Calculated properties

When O₆SnTi₂ (P4₂/mnm, no. 136) is calculated with G₀W₀@r2SCAN (with r2SCAN's spin-orbit coupling added), the calculated excess of the least direct gap over the band gap by G0W0 with spin-orbit coupling is 0.00 eV. When AlSe (P6₃/mmc, no. 194) is calculated with a thermal average over PBEsol's bands (fitted to HSE06's, with spin-orbit coupling), the holes' conductivity mass on HSE06's bands is 0.557 mₑ.